Q: What does HSE06 + spin-orbit coupling give for LaAsP4 in P2_1/m, monoclinic?
A: The intrinsic Seebeck coefficient at 300 K with DOS scattering is -933 μV/K, the intrinsic Seebeck coefficient at 600 K with DOS scattering is -541 μV/K and the intrinsic Seebeck coefficient at 900 K with DOS scattering is -379 μV/K.

Task: estimate the HSE06 + spin-orbit coupling result for SrAg2Te2 in P-3m1.
Answer: intrinsic Seebeck coefficient at 900 K with DOS scattering -824 μV/K

Task: estimate the HSE06 + spin-orbit coupling result for AgScHfS4 in Imma, orthorhombic.
Answer: intrinsic Seebeck coefficient at 900 K with DOS scattering -505 μV/K

Task: estimate the HSE06 + spin-orbit coupling result for HfZr2N4 in Cmcm.
Answer: intrinsic Seebeck coefficient at 600 K with DOS scattering -381 μV/K and intrinsic Seebeck coefficient at 900 K with DOS scattering -290 μV/K